When MgScZnSn (F-43m) is calculated with HISS (remark: without LO-TO splitting), the top zone-centre optical mode is 204 1/cm.
We ran PET-MAD-S 1.6 (machine-learned potential) on ScIrGa (P-6m2) (remark: without LO-TO splitting) and found that its top zone-centre optical mode is 249 1/cm.
When WNi (Cmcm) is calculated with PET-OMat-S (machine-learned potential) (remark: without LO-TO splitting), the top zone-centre optical mode is 307 1/cm.
We ran r2SCAN on FrTl2TaO4 (I-42m) (remark: without LO-TO splitting) and found that its top zone-centre optical mode is 824 1/cm.
We ran PBEsol on CdIn2SnO6 (R3) (-1.5% uniaxial strain along [1-100]) (remark: without LO-TO splitting) and found that its top zone-centre optical mode is 602 1/cm.
When LiCd2AlSe4 (I-42m) is calculated with PET-MAD-S 1.6 (machine-learned potential) (remark: without LO-TO splitting), the top zone-centre optical mode is 351 1/cm.
When SnZrSe3Te (P3m1) is calculated with r2SCAN+rVV10 (remark: without LO-TO splitting), the top zone-centre optical mode is 252 1/cm.
When IrPt3Si8 (Pm-3m) is calculated with PBEsol (remark: without LO-TO splitting), the top zone-centre optical mode is 424 1/cm.
When ScIn2AlN4 (C2/m) is calculated with PBEsol (remark: without LO-TO splitting), the top zone-centre optical mode is 618 1/cm.
When CN6O (Pnma) (at 4 GPa) is calculated with r2SCAN+D3(BJ) (remark: without LO-TO splitting), the top zone-centre optical mode is 2304 1/cm.
We ran rVV10 on Sb4S5 (P2_1) (at 2 GPa) (remark: without LO-TO splitting) and found that its top zone-centre optical mode is 329 1/cm.
When InAl2Se3 (C2/m) is calculated with rVV10 (remark: without LO-TO splitting), the top zone-centre optical mode is 421 1/cm.
When LaScNi2Sn2 (P-3m1) is calculated with HSE06 (remark: without LO-TO splitting), the top zone-centre optical mode is 233 1/cm.
When KRhSe2 (R3m) is calculated with HSE06 (remark: without LO-TO splitting), the top zone-centre optical mode is 248 1/cm.
When Sc2CH2 (P-3m1) (+1% biaxial strain in the (0001) plane, other dimensions held) is calculated with PET-OMat-S (machine-learned potential) (remark: without LO-TO splitting), the top zone-centre optical mode is 1108 1/cm.
We ran MACE-MPA-0 (machine-learned potential) on BaNiZn (P63/mmc) (remark: without LO-TO splitting) and found that its top zone-centre optical mode is 144 1/cm.
We ran r2SCAN on InAl3As3P (Pm) (remark: without LO-TO splitting) and found that its top zone-centre optical mode is 403 1/cm.
We ran r2SCAN on NaLiSn2Br6 (R3) (on the lattice of NaLiSn2Cl6) (remark: without LO-TO splitting) and found that its top zone-centre optical mode is 262 1/cm.
We ran PBEsol on Ta2Nb2Ru (I4/mmm) (remark: without LO-TO splitting) and found that its top zone-centre optical mode is 254 1/cm.
We ran r2SCAN on Cs2ZnGeTe4 (I-42m) (remark: without LO-TO splitting) and found that its top zone-centre optical mode is 230 1/cm.
We ran r2SCAN on Ti4RhCu3 (P4mm) (remark: without LO-TO splitting) and found that its top zone-centre optical mode is 302 1/cm.
When Ba2Sc2Ag2SeS5 (Cm) is calculated with r2SCAN (remark: without LO-TO splitting), the top zone-centre optical mode is 292 1/cm.
We ran r2SCAN on CdPt2Si2 (C2/m) (remark: without LO-TO splitting) and found that its top zone-centre optical mode is 396 1/cm.
When Mg4ZnS3Se2 (R3m) (-0.5% biaxial strain in the (0001) plane) is calculated with r2SCAN (remark: without LO-TO splitting), the top zone-centre optical mode is 405 1/cm.